Calculated properties

Crystal  Symmetry  Functional  net magnetic moment μ [μ_B/atom]
MgTiSn(PO4)3  No. 161  r²SCAN+U  0.06